Simulation summary

[PBEsol] CoPdOS in R3m (remark: doubtful): electronic density of states near the Fermi level (within about 0.2 eV) = 0.406 states/eV per atom
[PBEsol] vanadium niobium oxide (VNbO4) in I-4m2: electronic density of states near the Fermi level (within about 0.2 eV) = 0.579 states/eV per atom, spin polarization near the Fermi level = 89.84 %, maximum site-projected spin moment = 1.650 Bohr magnetons
[PBE] Pt3Cd3Sn2 in Pmm2, +1% biaxial strain in the (001) plane (remark: doubtful): electronic density of states near the Fermi level (within about 0.2 eV) = 0.356 states/eV per atom
[PBEsol] PdZnAl6 in Pmmm, -3% uniaxial strain along [100], other dimensions held: electronic density of states near the Fermi level (within about 0.2 eV) = 0.324 states/eV per atom, energy difference ΔE with respect to the unstrained lattice = 5.997 meV atom⁻¹, uniaxial stress (tension positive) = -4.600 GPa
[SCAN] B2 NiSi in Pm-3m: electronic density of states near the Fermi level (within about 0.2 eV) = 0.238 states/eV per atom
[PBEsol] CrVB7C in Pm, (001) biaxial strain, ε = +0.75%: electronic density of states near the Fermi level (within about 0.2 eV) = 0.123 states/eV per atom, energy difference ΔE with respect to the unstrained lattice = 1.692 meV atom⁻¹, average in-plane stress (σxx + σyy)/2 (tensile > 0) = 4.784 GPa
[PBE] Ti-Ta-Nb-Ru compound TiTaNb2Ru4 in Amm2: electronic density of states near the Fermi level (within about 0.2 eV) = 0.939 states/eV per atom
[optB88-vdW] GaBP2 in P-3m1, fixed AlBP2 cell: electronic density of states near the Fermi level (within about 0.2 eV) = 0.296 states/eV per atom
[optB86b-vdW] Al in Ia-3d: electronic density of states near the Fermi level (within about 0.2 eV) = 0.763 states/eV per atom
[r2SCAN+rVV10] zirconium titanium nitride (ZrTi2N3) in Immm, (001) biaxial strain, ε = -1%: electronic density of states near the Fermi level (within about 0.2 eV) = 0.405 states/eV per atom
[PBEsol] potassium lanthanum ruthenium oxide (KLaRu2O6) in P4/mmm: electronic density of states near the Fermi level (within about 0.2 eV) = 0.684 states/eV per atom, spin polarization near the Fermi level = 7.20 %
[PBE] TiTaCAl in R3m: electronic density of states near the Fermi level (within about 0.2 eV) = 0.330 states/eV per atom, ⟨vF⟩ = 3.615 10⁵ m/s